Simulation summary

Within DFT (PBE), SnGe3O8 [C2/m] is found to have a hole mass (harmonic mean over directions) of 1.410 m_e.

Lu2YSc3O9 [P3m1] was studied in MS2, where its hole mass (harmonic mean over directions) equals 1.024 m_e.

ordered Zr$_{0.5}$Hf$_{0.5}$O$_{2}$ [P2$_{1}$, No. 4] was studied in TPSS (remark: doubtful), where its hole mass (harmonic mean over directions) equals 2.642 m_e.

In2AlP2Sb [Imm2] was studied in DFT (r2SCAN), where its hole mass (harmonic mean over directions) equals 0.167 m_e.

PdK$_{2}$C$_{2}$ [P$\bar{3}$m1, No. 164] (-2.25% biaxial strain in the (10-10) plane, other dimensions held) was studied in WC (remark: doubtful), where its hole mass (harmonic mean over directions) equals 0.655 m_e.

Within TASK, ordered W$_{0.25}$Mo$_{0.75}$Te$_{2}$ [Pmm2, No. 25] (+1.6% biaxial strain in the (010) plane, other dimensions held) is found to have a hole mass (harmonic mean over directions) of 1.140 m_e.

WMoTe4 [P-6m2] (+4.5% biaxial strain in the (0001) plane, other dimensions held) was studied in WC, where its hole mass (harmonic mean over directions) equals 1.063 m_e.

Mg2InGaO5 [P63/mmc] was studied in DFT (PBE) (remark: doubtful), where its hole mass (harmonic mean over directions) equals 2.371 m_e.

Within PW91, Cs2SnCl3I3 [R3m] is found to have a hole mass (harmonic mean over directions) of 0.880 m_e.

Within GLLB-SC, 3R-RhCuO$_{2}$ is found to have a hole mass (harmonic mean over directions) of 2.148 m_e.

Within DFT (LDA), niningerite (magnesium sulphide) (-2% biaxial strain in the (001) plane) is found to have a hole mass (harmonic mean over directions) of 0.471 m_e, an energy relative to the unstrained cell of 8.532 meV/atom and a mean in-plane stress, positive in tension of -4.232 GPa.

lonsdaleite (carbon) [P6$_{3}$/mmc, No. 194] was studied in PBEsol+D3, where its hole mass (harmonic mean over directions) equals 0.454 m_e. When C (diamond, Fd-3m) is measured, the hole mass is 1.1 m_e (single crystal, 1e+16 carriers per cm³, 300 K, type IIb, p-type, optical).

Within DFT (PBEsol), GaRbO$_{2}$ [Fd$\bar{3}$m, No. 227] (-1% biaxial strain in the (001) plane) (remark: doubtful) is found to have a hole mass (harmonic mean over directions) of 1.973 m_e and a mean in-plane stress, positive in tension of -0.236 GPa.

Within PBEsol+D3(BJ), Na4PbCTe [R3m] (remark: doubtful) is found to have a hole mass (harmonic mean over directions) of 1.487 m_e.

Within optB88-vdW, ordered W$_{0.5}$Mo$_{0.5}$Se$_{0.75}$Te$_{1.25}$ [P3m1, No. 156] (-2% uniaxial strain along [0001]) (remark: doubtful) is found to have a hole mass (harmonic mean over directions) of 1.470 m_e.

SnHfO$_{4}$ [P2/c, No. 13] (-3.6% biaxial strain in the (010) plane) was studied in mBJ (remark: doubtful), where its hole mass (harmonic mean over directions) equals 3.342 m_e.